1. AgSn2 [Fm-3m], +0.8% biaxial strain in the (111) plane: vdW-DF strain energy per atom -0.147 meV/atom, average in-plane normal stress (+ tensile, − compressive) -0.163 GPa
2. Zn5Se3STe [Cm], +2% biaxial strain in the (001) plane: GW (G0W0@HSE06) computed smallest valence-to-conduction band gap at the same k-point 2.579 eV
3. CaCdZnTe2Se [C2, monoclinic]: r2SCAN (remark: without LO-TO splitting) ω_max(Γ) 237 1/cm
4. MoSiC2 [R3m]: LDA (remark: doubtful: it includes the strain energy of another functional's geometry) enthalpy of formation 0.3 eV per atom
5. Hf2MoPd [Fm-3m, cubic]: LDA (remark: without LO-TO splitting) ω_max(Γ) 197 1/cm
6. Bi2O2Te [I4/mmm], +3% uniaxial strain along [001], other dimensions held: HSE06 strain energy per atom 5.952 meV/atom, uniaxial stress (tension positive) 3.049 GPa
7. B2NP [R3m, rhombohedral], +1.5% biaxial (0001) strain at constant perpendicular cell length: PBEsol frequency of the lowest Γ-point optical mode (negative values denote imaginary frequencies) 190.2 1/cm
8. Ba4O3F [Pm-3m]: r2SCAN-L atomic volume 21 Å³/atom
9. CaBiAsO6 [P312], -0.5% biaxial strain in the (11-20) plane: RS-DDH computed smallest valence-to-conduction band gap at the same k-point 4.182 eV
10. Ni3AuSn2 [P6/mmm, hexagonal], in the Ni3InSn2 lattice: LDA magnetization M 0.0 μB/atom
11. ordered GaAs0.5Sb0.5 [Cm, monoclinic], -3% uniaxial deformation along [100]: CAM-B3LYP computed smallest valence-to-conduction band gap at the same k-point 2.979 eV [experimental value: unstrained GaAs0.5Sb0.5 (alloy, F-43m): band gap = 0.81 eV]
12. Cs2SiCl5I [I4mm, tetragonal]: PBEsol+D3 atomic volume 31 Å³/atom